{"formula": "Cd2PbSe3", "sg": "P21/m", "xc": "GGA-PBEsol", "formation energy from the elements [eV atom⁻¹]": -0.43}
{"formula": "Pt2TiS3Se3", "sg": "P3m1", "xc": "HSEsol", "computed bandgap energy [eV]": 0.71}
{"formula": "Ti3PbO7", "sg": "P21/m", "case": "+3% strain along [010], no Poisson relaxation", "xc": "B1WC", "computed bandgap energy [eV]": 3.33}
{"formula": "Fe2Pd2Ni3", "sg": "C2/m", "xc": "PET-OMat-S (machine-learned potential)", "formation energy from the elements [eV atom⁻¹]": -0.02}
{"formula": "aluminium orthophosphate (AlPO4)", "sg": "P6422", "xc": "DFT-LDA", "computed Eg (direct) [eV]": 5.520}
{"formula": "hcp elemental ruthenium", "case": "-1.5% uniaxial strain parallel to [11-20]", "xc": "EAM (force field)", "strain energy per atom [meV/atom]": 4.445, "uniaxial stress (+ tensile, − compressive) [GPa]": -6.832}
{"formula": "GaCu2AgS4", "sg": "Pmn21", "xc": "r2SCAN-L", "density of states within about 0.4 eV of the Fermi energy [states/eV per atom]": 0.693}
{"formula": "Rh2Ni4In7Sn", "sg": "Pm", "xc": "r²SCAN", "formation energy from the elements [eV atom⁻¹]": -0.12}
{"formula": "NiCoP", "sg": "P4/nmm", "case": "(100) plane strained biaxially by +1.5%", "xc": "r²SCAN", "computed bandgap energy [eV]": 0.00}
{"formula": "U2Pt2Sn", "sg": "P4/mbm", "xc": "PET-OMat-S (machine-learned potential)", "formation energy from the elements [eV atom⁻¹]": -0.60}
{"formula": "CO2-III", "sg": "Cmce", "case": "at 4 GPa", "xc": "LMBJ", "mh* (harmonic average over directions) [m0]": 3.106}
{"formula": "ordered Sn0.375Ge0.625S", "sg": "Cm", "case": "Cm-ordered, unlike-pair fraction 12%", "xc": "MACE-MPA-0 (machine-learned potential)", "formation energy from the elements [eV atom⁻¹]": -0.28}
{"formula": "ordered Cu2Al0.5In0.5S3", "sg": "Cm", "xc": "DFT-LDA", "computed bandgap energy [eV]": 0.00}
{"formula": "GaSF", "sg": "P3m1", "case": "1 GPa", "xc": "vdW-DF2", "mh* (harmonic average over directions) [m0]": 1.706}
{"formula": "ordered YTa0.5Nb0.5Sn", "sg": "P-4m2", "case": "+1.5% shear deformation between [110] and [001]", "xc": "HSE", "density of states within about 0.2 eV of the Fermi energy [states/eV per atom]": 0.817, "strain energy per atom [meV/atom]": 0.880, "σ_shear [GPa]": 0.788}
{"formula": "neptunium (Np)", "sg": "P4/nmm", "case": "(001) plane strained biaxially by +1%", "xc": "v2-sregTM", "computed bandgap energy [eV]": 0.00, "lab value": "unstrained Np (β, P4/nmm): band gap = 0 eV (metallic, no gap)"}